Simulation summary

compound, functional, remark, activation barrier from the adsorbed reactant [eV]
(Cp)* → CHCHCHCHCH* step on the Ru(10-11) surface, r2SCAN+rVV10//rev-vdW-DF2, the same calculation in rev-vdW-DF2 missed its lab check, 0.58